Calculated properties

compound, symmetry, case, theory, computed band gap [eV]
MoNbHf4N6, "Amm2, no. 38", -, LDA, 0.00
C6H4BrNO, "P2_1/c, no. 14", under 2 GPa pressure, r2SCAN+D3(BJ), 2.79
Al2Se3S2, "Cm, no. 8", uniaxial strain ∥ [010]: -1%, MGGAC, 2.51
antiperovskite Sc3InN, Pm-3m, +1% uniaxial strain along [001], r²SCAN, 0.00
Mn6CoNi, P-6m2, -, PBEsol+DMFT, 0.00
Ti3Si2O, C2/m, -, LDA, 0.00
MnCoPdAu6, Cm, -, HSE06, 0.00
Sr3TiGeO7, I4mm, on the lattice of Sr3TiSnO7, HSE06, 3.24